We ran r2SCAN on the (100) surface plane of orthorhombic MoNiSi [Pnma, no. 62] (t_film = 8.9 Å) and found that its mean distance to the nearest neighbour is 2.340 Å, its distance between the film's outermost nuclei is 8.579 Å and its shortest distance between two atoms is 2.192 Å.